* hcp Tc (#194), (10-10)-oriented surface, d_slab = 7.1 Å: PBEsol surface formation energy 2.94 J/m2
* HP3-SiS2, (110)-oriented surface, d_slab = 9.5 Å: SevenNet-0 (machine-learned potential) surface formation energy 0.52 J/m2
* HgZn3S4 (#8), (010)-oriented surface, d_slab = 7.9 Å: PBE surface formation energy 0.25 J/m2
* orthorhombic NiGe (#62), (100)-oriented surface, d_slab = 8.0 Å: PBEsol surface formation energy 2.04 J/m2
* tetragonal HfO2, (100)-oriented surface, d_slab = 8.9 Å: PBE (remark: doubtful: it includes the strain energy of another functional's geometry) surface formation energy 1.34 J/m2
* PbGeO3 (#12), (001)-oriented surface, d_slab = 20.1 Å: r2SCAN+rVV10 (remark: doubtful: it includes the strain energy of another functional's geometry) surface formation energy 0.54 J/m2
* ZrSiC2 (P63mc), (11-20) surface, 8.2 Å film: revPBE (remark: doubtful: it includes the strain energy of another functional's geometry) surface formation energy 1.00 J/m2
* VCo2Al (Fm-3m), (110) surface, 8.0 Å film: r²SCAN (remark: doubtful: it includes the strain energy of another functional's geometry) surface formation energy 2.69 J/m2
* RhCo (Pmmn), (100) surface, 5.2 Å film: SevenNet-0 (machine-learned potential) surface formation energy 2.05 J/m2
* In (Fm-3m), (001) surface, 16.8 Å film: PBE surface formation energy 0.35 J/m2; vs experimental value: In (I4/mmm): mean surface energy 0.63 J/m² (generally measured just below the melting point)
* Ni2Cu3 (#12), (001)-oriented surface, d_slab = 12.1 Å: PBE surface formation energy 2.25 J/m2
* PbFCl-type ZrOS, (100)-oriented surface, d_slab = 9.0 Å: PBE surface formation energy 0.73 J/m2